{"formula": "step CH3OH* → CH2OH* + H* on hfac-precovered Rh(211) (1.7 hfac/nm²)", "case": "1.78 nm² cell, hfac: hexafluoroacetylacetonate", "xc": "optB88-vdW//rev-vdW-DF2", "remark": "the same calculation in rev-vdW-DF2 missed its lab check on clean surfaces' barriers; the layer has a lower arrangement that the search missed; the layer rearranges into a higher form than its reference, and a lower one may exist; the search may have missed a lower arrangement of the layer; the clean surface's cell may differ in width", "energy of the transition state less that on the clean surface, both relative to the gas [eV]": -0.30}
{"formula": "CH3CH2I* dissociation to CH3CHI* + H* on C6H6/Mo(110) with 1.7 C6H6 species/nm²", "case": "simulation cell of 1.75 nm² in the surface plane", "xc": "rev-vdW-DF2", "remark": "this method missed its lab check on clean surfaces' barriers; the clean surface's value is doubtful; only an estimate, as no saddle converged; a reactant or product has no intact minimum; the clean surface's cell may differ in width; further bonds break past the saddle", "energy of the transition state less that on the clean surface, both relative to the gas [eV]": -0.04}
{"formula": "reaction chd* → cyclo[CH2CHCHCHCHCH]* + H* on Ru(0001) precovered with 1.3 cod per nm²", "case": "1.59 nm² cell, chd: 1,3-cyclohexadiene, cod: 1,5-cyclooctadiene", "xc": "RPBE//rev-vdW-DF2", "remark": "the clean surface's cell may differ in width", "energy of the transition state less that on the clean surface, both relative to the gas [eV]": 0.47}
{"formula": "reaction Ir(EtCp)(chd)* → Ir(chd)* + (EtCp)* on Ir(111) precovered with 5.6 CO per nm²", "case": "1.61 nm² cell, chd: 1,3-cyclohexadiene", "xc": "optB88-vdW//rev-vdW-DF2", "remark": "the same calculation in rev-vdW-DF2 missed its lab check on clean surfaces' barriers; DFT didn't follow the whole path; the saddle is mainly another motion than the bond's breaking; the clean surface's value is doubtful", "energy of the transition state less that on the clean surface, both relative to the gas [eV]": 0.17}
{"formula": "dissociation of Si2Cl6* into SiCl2SiCl3* and Cl* on the Si-terminated (112) surface of tetragonal MoSi2 precovered with 16.9 Si/nm²", "case": "simulation cell of 1.24 nm² in the surface plane", "xc": "RPBE//rev-vdW-DF2", "remark": "the layer has a lower arrangement that the search missed; the surface itself rearranges; counts from the reactant's rearranged layer; DFT didn't follow the whole path; the clean surface's value is doubtful", "energy of the transition state less that on the clean surface, both relative to the gas [eV]": 0.08}
{"formula": "decomposition of MoO2Br2* to MoOBr2* + O* over silicon-terminated Mo3Si(110) with preadsorbed chlorine (7.4 atoms/nm²)", "case": "simulation cell of 1.35 nm² in the surface plane", "xc": "r²SCAN+rVV10//rev-vdW-DF2", "remark": "the same calculation in rev-vdW-DF2 missed its lab check on clean surfaces' barriers; the saddle has no imaginary mode on a rigid slab; the layer rearranges into a higher form than its reference, and a lower one may exist; it binds differently on the clean surface", "energy of the transition state less that on the clean surface, both relative to the gas [eV]": 1.84}
{"formula": "the reaction Ni(tmeda)Cl2* → Ni(CH3N(CH2)CH2CH2N(CH3)CH3)Cl2* + H* on Ni/Si-terminated NiSi(111) precovered with 2.6 H per nm²", "case": "1.54 nm² cell, tmeda: tetramethylethylenediamine", "xc": "rev-vdW-DF2", "remark": "this method missed its lab check on clean surfaces' barriers; only an estimate, as no saddle converged; it binds differently on the clean surface", "energy of the transition state less that on the clean surface, both relative to the gas [eV]": 1.03}
{"formula": "the reaction CoH(PF3)4* → Co(PF3)4* + H* on Co/Si-terminated CoSi(100) precovered with 5.1 P per nm²", "case": "1.56 nm² cell", "xc": "rev-vdW-DF2", "remark": "this method missed its lab check on clean surfaces' barriers; it binds differently on the clean surface; the clean surface's cell may differ in width; the clean surface's value is doubtful", "energy of the transition state less that on the clean surface, both relative to the gas [eV]": 0.83}